DFT results

Crystal  Symmetry  Case  Method  Result
CaSnF6(01-12)  R-3, rhombohedral  atoms: as cut  HSE06, as a correction to r²SCAN+rVV10  E_vac − E_VBM (HSE06) 12.05 eV; EA (HSE06) 3.93 eV
AcRh2In2  P4/nmm  -  DFT-r2SCAN  A({001})/A_total from the Wulff construction 1.8 %
tetragonal Cr2B(321)  -  no spin  DFT-r2SCAN  specific surface energy 3.90 J/m^2
Sr2Hf3O8  C2/m, monoclinic  P interstitial (P_i)  r²SCAN, against HSE06's band edges  donor energy level below the bottom of the conduction band 2.30 eV; acceptor ionisation energy (E_A − E_V) 3.65 eV; deepest defect level measured from the nearest band edge 2.82 eV
cementite-type Pd3Si  -  -  DFT-r2SCAN  lowest E_f (antisite pair) 2.70 eV
Sc5Te3(011)  Pnma, orthorhombic  -  DFT-r2SCAN  electron work function 3.42 eV
PuCo2B2  I4/mmm, tetragonal  -  DFT-PBEsol  maximum local magnetic moment 4.45 μB; net magnetization 0.98 T; magnitude of the spin polarization at the Fermi level 79 %; energetic preference for ferromagnetism over the lowest-lying alternative ordering 39 meV per magnetic atom
Ga35RuN36  Cm, monoclinic  -  DFT-r2SCAN  heat of formation -0.59 eV per atom